First-principles data

compound, case, functional, remark, result
a-GaZnO (Ga:Zn = 1:2), "Zn atom (bonded to 4 O at 1.92 to 2.10 Å), defect-free, melt-quenched sample 7", r2SCAN with semicore states, "such values missed their lab check; a learned potential made the glass; the sign means little, as η is near 1", ⁶⁷Zn C_Q 19.2 MHz
amorphous In-Zn oxide (In:Zn = 2:1), "Zn atom (bonded to 4 O; to 5 O without the defect; 2.68 Å from the defect) at an O vacancy holding one H (charge +1; as H on metal; the missing O was bonded to 3 In and 1 Zn; nearest metals In at 1.9 Å, In at 2.3 Å, In at 2.3 Å, Zn at 2.7 Å and In at 3.3 Å)", r²SCAN, such values missed their lab check; a learned potential made the glass, ⁶⁷Zn C_Q 30.1 MHz; asymmetry ηQ of the quadrupole coupling tensor 0.36
amorphous In-Ga-Zn-O (In:Ga:Zn = 2:1:3), "Zn atom (bonded to 4 O and 1 H; to 4 O without the defect; 1.69 Å from the defect) at interstitial H (charge -1; as H on metal; nearest metals Zn at 1.7 Å, Zn at 1.7 Å, Zn at 2.6 Å, Zn at 2.7 Å and Zn at 3.0 Å)", HSE06 on r2SCAN geometries, such values missed their lab check; a learned potential made the glass; usually not the lowest form at this charge; includes a lasting rearrangement of the glass, ⁶⁷Zn C_Q -17.8 MHz
amorphous Ga-Zn oxide (Ga:Zn = 1:5), "Zn atom (bonded to 5 O; 3.36 Å from the defect) at an O vacancy (charge +2; the missing O was bonded to 4 Zn; nearest metals Zn at 1.9 Å, Zn at 2.0 Å, Zn at 2.3 Å, Zn at 2.4 Å and Ga at 2.9 Å)", HSE06 on r2SCAN geometries, such values missed their lab check; a learned potential made the glass, ⁶⁷Zn C_Q 17.5 MHz
a-InZnO (In:Zn = 1:5), "Zn atom (bonded to 4 O; to 5 O without the defect; 2.95 Å from the defect) at interstitial H (charge -1; as H on metal; nearest metals Zn at 1.7 Å, In at 1.9 Å, In at 2.8 Å, Zn at 2.8 Å and Zn at 2.9 Å)", HSE06 on r2SCAN geometries, such values missed their lab check; a learned potential made the glass; usually not the lowest form at this charge, ⁶⁷Zn C_Q 19.0 MHz
amorphous In-Ga-Zn-O (In:Ga:Zn = 1:1:2), "Zn atom (bonded to 4 O at 1.91 to 2.05 Å), defect-free, melt-quenched sample 8", r2SCAN with semicore states, such values missed their lab check; a learned potential made the glass, ⁶⁷Zn C_Q -22.9 MHz
amorphous In-Ga-Zn oxide (In:Ga:Zn = 1:2:1), "Zn atom (bonded to 4 O at 1.99 to 2.14 Å), defect-free, quenched sample 5", r2SCAN with semicore states, such values missed their lab check; a learned potential made the glass, ⁶⁷Zn C_Q -24.1 MHz
a-InZnO (In:Zn = 1:2), "Zn atom (bonded to 4 O; 3.20 Å from the defect) at interstitial H (charge -1; as H on metal; nearest metals Zn at 1.7 Å, Zn at 1.8 Å, In at 2.9 Å, Zn at 3.0 Å and Zn at 3.2 Å)", HSE06 on r2SCAN geometries, such values missed their lab check; a learned potential made the glass; usually not the lowest form at this charge, ⁶⁷Zn C_Q 44.7 MHz
amorphous In-Ga-Zn-O (In:Ga:Zn = 1:3:6), "Zn atom (bonded to 4 O; 2.75 Å from the defect) at an O vacancy (charge +2; the missing O was bonded to 1 Ga and 3 Zn; nearest metals Ga at 2.0 Å, Zn at 2.1 Å, Zn at 2.7 Å, Zn at 2.8 Å and Ga at 3.4 Å)", r²SCAN, such values missed their lab check; a learned potential made the glass, ⁶⁷Zn C_Q 41.0 MHz; asymmetry ηQ of the quadrupole coupling tensor 0.65
amorphous Ga-Zn oxide (Ga:Zn = 1:1), "Zn atom (bonded to 4 O; 2.40 Å from the defect) at interstitial H (charge -1; as a hydroxyl; nearest metals Zn at 2.3 Å, Zn at 2.4 Å, Ga at 2.6 Å, Zn at 2.9 Å and Ga at 2.9 Å)", HSE06 on r2SCAN geometries, such values missed their lab check; a learned potential made the glass; metals trap two of the electrons; includes a lasting rearrangement of the glass, ⁶⁷Zn C_Q -8.5 MHz
amorphous InGaZnO4 of low density (5.53 g/cm³), "Zn atom (bonded to 4 O; to 5 O without the defect; 2.76 Å from the defect) at interstitial H (charge +1; as a hydroxyl; nearest metals Zn at 2.4 Å, Ga at 2.7 Å, Zn at 2.8 Å, Ga at 2.8 Å and Zn at 2.9 Å)", LAK on r2SCAN geometries, such values missed their lab check; a learned potential made the glass, ⁶⁷Zn C_Q 30.4 MHz
a-InZnO (In:Zn = 1:3), "Zn atom (bonded to 4 O; 3.71 Å from the defect) at an O vacancy holding one H (charge +1; as H on metal; the missing O was bonded to 1 In and 3 Zn; nearest metals Zn at 1.8 Å, In at 2.1 Å, Zn at 2.5 Å, Zn at 2.6 Å and Zn at 2.9 Å)", HSE06 on r2SCAN geometries, such values missed their lab check; a learned potential made the glass, ⁶⁷Zn C_Q 18.0 MHz
amorphous In-Ga-Zn-O (In:Ga:Zn = 3:1:1), "Zn atom (bonded to 4 O at 1.89 to 2.09 Å), defect-free, melt-quenched sample 7", LAK on r2SCAN geometries, such values missed their lab check; a learned potential made the glass, ⁶⁷Zn C_Q 27.0 MHz
a-GaZnO (Ga:Zn = 2:1), "Zn atom (bonded to 4 O; to 3 O without the defect; 3.99 Å from the defect) at an O vacancy with one H 4.1 Å away (charge -1; as H on metal; the missing O was bonded to 2 Ga and 1 Zn; the metals nearest to the vacant site are Zn at 1.3 Å, Ga at 1.4 Å, Ga at 2.5 Å, Ga at 3.3 Å and Ga at 3.7 Å)", HSE06 on r2SCAN geometries, such values missed their lab check; a learned potential made the glass; metals trap two of the electrons; includes a lasting rearrangement of the glass, ⁶⁷Zn C_Q 51.6 MHz
amorphous In-Ga-Zn-O (In:Ga:Zn = 5:1:3), "Zn atom (bonded to 5 O; 2.83 Å from the defect) at interstitial H (charge -1; as a hydroxyl; nearest metals In at 2.5 Å, In at 2.5 Å, Zn at 2.5 Å, In at 2.6 Å and In at 2.7 Å)", LAK on r2SCAN geometries, "such values missed their lab check; a learned potential made the glass; it may ionize in a larger cell; metals trap two of the electrons, and in HSE06 such forms are almost never as stable as charge +1; includes a lasting rearrangement of the glass", ⁶⁷Zn C_Q 6.9 MHz
amorphous In-Ga-Zn-O (In:Ga:Zn = 1:4:1), "Zn atom (bonded to 4 O; 3.50 Å from the defect) at interstitial H (charge +1; as a hydroxyl; nearest metals Ga at 2.3 Å, Ga at 2.4 Å, Ga at 2.7 Å, Ga at 3.0 Å and Ga at 3.0 Å)", r²SCAN, such values missed their lab check; a learned potential made the glass, ⁶⁷Zn C_Q -20.9 MHz; asymmetry ηQ of the quadrupole coupling tensor 0.59
amorphous In-Ga-Zn-O (In:Ga:Zn = 1:1:4), "Zn atom (bonded to 4 O at 1.93 to 2.08 Å), defect-free, melt-quenched sample 5", r2SCAN with semicore states, such values missed their lab check; a learned potential made the glass, ⁶⁷Zn C_Q -18.2 MHz
a-InZnO (In:Zn = 1:1), "Zn atom (bonded to 4 O at 1.93 to 2.04 Å), defect-free, melt-quenched sample 7", LAK on r2SCAN geometries, such values missed their lab check; a learned potential made the glass, ⁶⁷Zn C_Q 11.8 MHz